DFT results

r2SCAN+rVV10 with HSE06 band edges gives Dy on Cd's site in CsErCdTe3 in Cmcm (in the growth that favours it most) (remark: further charges may be stable) a defect formation energy of the +1 charge state for E_F at the valence band edge of 0.15 eV and a defect formation energy of the -1 charge state for E_F at the valence band edge of 4.12 eV.
r²SCAN predicts that a random alloy of Sc0.625Bi0.375VO4 in I41/amd has a mean Sc–O NN distance of 2.28 Å and a mean Bi–O NN distance of 2.41 Å.
HSE06 predicts that the V_In–Cd_In complex in ZB InP (remark: Cd_In–v_In can rearrange into a lower defect) has a metastable (-/2-) double acceptor level above the valence band of 0.91 eV, a metastable (-/2-) double acceptor level below the conduction band of 0.44 eV, a metastable (2-/3-) triple acceptor level above the valence band of 1.08 eV and a metastable (2-/3-) triple acceptor level below the conduction band of 0.27 eV.
r²SCAN gives the (010) facet of kröhnkite (Na₂Cu(SO₄)₂·2H₂O) (outermost layer H, subsurface O) an isotropic surface stress f (tensile positive) of 0.4 N/m.
r²SCAN predicts that the (110) facet of intermetallic HoTl₃ in Pm-3m (outermost layer a half layer of Tl, subsurface HoTl) has a work function Φ of 3.82 eV.
r²SCAN predicts that V_O[0] in strontium sulfoapatite (Sr₁₀(PO₄)₆S) (6g site at (0.1, 0.38, 0.07), under O-rich conditions) has a defect formation enthalpy ΔH_f of 5.07 eV.
r2SCAN+rVV10 predicts that scandium plutonium bromide (ScPu₂Br₆) in C2/m has a minimum Sc–Br interatomic distance of 2.72 Å and a minimum Pu–Br interatomic distance of 2.96 Å.
r2SCAN with HSE06 band edges gives Mg_Zn in ordered Mg₀.₁₂₅Zn₀.₈₇₅O in Cm (2a site (0.58, 0, 0.67), most favorable growth conditions for the defect) a defect formation energy of the 0 charge state for E_F at the valence band edge of 0.11 eV.
DD-RSH-CAM predicts that Hᵢ in Dy₂OS₂ in P2₁/c (remark: 4f levels left out) has a (+/-) transition level above the valence band of 2.23 eV and a (+/-) transition level below the conduction band of 1.73 eV.
HSE06 predicts that the (010) surface of Cd3Se2S in Cc (ending in Cd2SeS over Cd2Se2, from the bulk band edges) has a conduction band minimum below the vacuum level of 4.66 eV.
r²SCAN gives the (100) facet of VSbO₄ in I4₁md (outermost layer O, subsurface VSbO₂) a work function Φ of 5.24 eV.
r2SCAN+rVV10 with HSE06 band edges gives N_Te in mercury zinc telluride (Hg₂ZnTe₃) in Cc (4a site (0.12, 0.43, 0.36), most favorable growth conditions for the defect) a defect formation energy of the +1 charge state for E_F at the valence band edge of 4.49 eV, a defect formation energy of the 0 charge state for E_F at the valence band edge of 3.73 eV and a defect formation energy of the -1 charge state for E_F at the valence band edge of 3.74 eV.